We ran rev-vdW-DF2//r2SCAN+rVV10 on the removal of one surface atom as GeI(g) on initially unpassivated, dimerized germanium (100) in the buckled p(2×2) structure, after adsorbing 3.1 iodine atoms per nm² (A = 1.28 nm² per surface cell) (remark: not checked against measurements; an upper bound) and found that its removal energy (at the easiest site found, with any ligands taken from the surface) is 3.65 eV. When Ca incorporated on the Ga sublattice in beta-Ga$_{2}$O$_{3}$ (charge +1, spin 1, on the Ga site with 6 O at a mean 2.00 Å, about C1 symmetry, nucleus: O with 2 Ga at 1.88 Å and 1 Ca at 2.24 Å, 3.45 Å from the atom with the most spin) is calculated with HSE06, the isotropic ¹⁷O hyperfine coupling a is -40.2 MHz, the axial ¹⁷O hyperfine coupling b (A∥ = a + 2b) is -45.3 MHz, the quadrupole coupling eQVzz/h of ¹⁷O is -7.66 MHz, the field-gradient asymmetry η is 0.77, the net spin on the atom (in its Voronoi cell) is 0.569 electrons and the net s spin on the atom (in its PAW sphere) is 0.014 electrons. We ran HSE06 on substitutional Ge adjacent to an interstitial Cu atom in diamond cubic Si (charge 0, spin 1/2, about C2v symmetry, nucleus: Ge with 4 Si at 2.39 to 2.44 Å and 1 Cu at 2.79 Å, part of the defect, 2.79 Å from the atom with the most spin) (remark: probably depends on the cell's size; the isotropic part lacks core polarization) and found that its principal ⁷³Ge hyperfine value (smallest in size) is -17.3 MHz, its principal ⁷³Ge hyperfine value (middle in size) is -17.4 MHz and its principal ⁷³Ge hyperfine value (largest in size) is -17.7 MHz. When the band of the O-H stretch of weakly hydrogen-bonded OH bonded to Si (2 modes per cell) at the reacting site after the step In-O-H* + HfCl4 → In-O-HfCl3* + HCl (earlier: InMe3 binds at O-H and loses Me as CH4, then H2O replaces the grafted group's Me with OH, releasing CH4 (twice)) on α-cristobalite SiO$_{2}$(101) surface with 4.9 single silanol groups per nm² (A$_{cell}$ = 1.6 nm²) is calculated with PBEsol (remark: such values missed their lab check in r2SCAN+rVV10; another conformer than in r2SCAN+rVV10; the product may have lower forms), the harmonic wavenumber (intensity-weighted mean) is 3498 cm-1. We ran optB86b-vdW on monolayer GaSe-type InS on a polar monolayer of α-In2Se3-type Ga2Se3 (1×1 on 1×1 cells, the polar layer strained to fit, the polar layer's dipole towards GaSe-type InS, which lies on its fourfold side) (remark: not checked against measurements) and found that its electrostatic potential step (vacuum above minus below) is 1.001 V. We ran r2SCAN+rVV10 on 2-atom Mn cluster on the Ir(111) surface (most favorable lying-down configuration) and found that its shortest Mn-Mn distance within the cluster is 2.94 Å, its shortest distance to a surface Ir atom is 2.51 Å, its net Bader charge on the cluster is 1.44 e, its net Hirshfeld spin moment on the cluster is 0.0 μB and its adhesion energy against the free cluster frozen in this shape (positive if bound) is 7.44 eV. When an In atom (bonded to 4 O; 3.01 Å from the defect) at an O vacancy with one H 4.4 Å away (charge -1; as H on metal; the missing O was bonded to 3 In; the metals nearest to the vacant site are In at 1.5 Å, In at 2.2 Å, Ga at 2.5 Å, In at 2.7 Å and In at 3.5 Å) in amorphous InGaZnO_x (In/Ga/Zn molar ratio 3/1/2) is calculated with HSE06 on r2SCAN geometries (remark: such values missed their lab check, which had only other elements; a learned potential made the glass; it may ionize in a larger cell; metals trap two of the electrons, and in HSE06 such forms are almost never as stable as charge +1; includes a lasting rearrangement of the glass), the quadrupole coupling C_Q of ¹¹⁵In is 254 MHz. When an O vacancy near the interface of HfO2/SiO2 on Si(001) (model 2) (2.8 Å into the a-SiO$_{2}$ layer from interface 3, its second interface with HfO$_{2}$, bonded to 2 Si) is calculated with HSE06 (remark: one site in one model; the carrier is trapped on other atoms nearby; its rebonding leaves an atom further out short of a bond; the defect moves or rebonds away from this site; this method missed its lab check), the isotropic Si-29 hyperfine coupling of the atom with the most spin (charge state +1) is -252.1 MHz. When a gain peak (mostly the O-H stretch of OH bonded to two Zn) in the infrared difference spectrum (after less before, reacting groups only, field normal to the surface, 20 cm-1 line width) of the step O-H* + O-AlMe2* → (O)2AlMe* + CH4 (earlier: AlMe3 monomer binds at O-H and loses Me as CH4) on amorphous InGaZnO4 with 6.9 OH per nm² (1.2 nm² cell) is calculated with r2SCAN+rVV10 (remark: such values missed their lab check in r2SCAN+rVV10; one small patch, and a learned potential made the glass; noisy force constants; the product may have lower forms), the harmonic wavenumber is 3735 cm-1. We ran RPBE//rev-vdW-DF2 on the reaction Al(CH3)* → Al* + CH3* on Al-terminated Al3Ti(110) precovered with 5.7 Al(CH3) per nm² (lateral cell area: 1.4 nm²) (remark: the layer rearranges into a lower form than its reference; the layer has a lower arrangement that the search missed; the barrier may be too high, as the path starts above the reactants' lowest state; the saddle has no imaginary mode on a rigid slab; the search may have missed a lower arrangement of the layer) and found that its reverse activation barrier from the separately adsorbed products is 0.63 eV. When Hf migration by the interstitial mechanism in anatase TiO2 in I41/amd (path: the lowest for long-range travel, charge +4) is calculated with r2SCAN (remark: not checked against measurements), the lowest principal value of the saddle's elastic dipole less the ground state's orientation average (positive if it expands the crystal) is -13.2 eV, the middle principal value of the saddle's elastic dipole less the ground state's orientation average (positive if it expands the crystal) is -2.4 eV and the highest principal value of the saddle's elastic dipole less the ground state's orientation average (positive if it expands the crystal) is 5.8 eV. When a free-standing 0.49 nm diameter [2-1-10] nanowire of Pt2Al3 in P-3m1 (5 atoms per repeat, as Al3Pt2) is calculated with PBEsol + non-self-consistent spin-orbit coupling on rescaled r2SCAN geometries (remark: partly reconstructed from the ideal cut), the density of states at the Fermi level is 0.356 states/(eV atom). We ran rev-vdW-DF2 on the reaction Si2H6* → 2 SiH3* on Si-terminated CoSi2(111) precovered with 1.3 iPr-amd per nm² (1.49 nm² cell, iPr-amd: N,N'-diisopropylacetamidinate) (remark: not checked against measurements) and found that its reaction energy (each species adsorbed separately) is -1.23 eV. We ran RPBE//rev-vdW-DF2 on the reaction Mo(PhMe)2(g) + chd(g) → Mo(s) + cyclo[CH2CH2CH2CH2CHCH](g) + 7/3 C6H6(g) (chd: 1,3-cyclohexadiene) (remark: this method missed its lab check, putting depositions too far uphill) and found that its electronic reaction energy is -2.12 eV, its reaction free energy with each gas at 1 bar (200 °C) is -2.97 eV, its reaction free energy with each gas at 1 bar (300 °C) is -3.14 eV and its reaction free energy with each gas at 1 bar (400 °C) is -3.31 eV. When a Zn atom (neighbours O at 1.94, 1.97 and 1.97 Å; H at 1.69 Å; nearest metal Zn at 2.90 Å; 1.69 Å from the defect) at two interstitial H from a split H2 (charge 0; as one H on metal and a hydroxyl; the metals nearest to either H are Zn at 1.7 Å, Zn at 1.7 Å, Zn at 2.3 Å, Zn at 2.4 Å and Zn at 2.6 Å) in In-Zn-O in the amorphous phase (In:Zn at. ratio 1:5) is calculated with r2SCAN (remark: such values missed their lab check; a learned potential made the glass), the quadrupole coupling C_Q of ⁶⁷Zn is -11.5 MHz and the field-gradient asymmetry η is 0.63. We ran r2SCAN on Mg incorporated on the Hf sublattice adjacent to an interstitial H atom in monoclinic HfO$_{2}$ in P2$_{1}$/c (net spin moment: 1 μB for charge 0, 0 μB for charge -1) (remark: one charge is never the lowest (negative U); the host also self-traps holes; such energies were too low in their lab check) and found that its vertical photoionization energy (hole release from charge 0) is 1.34 eV.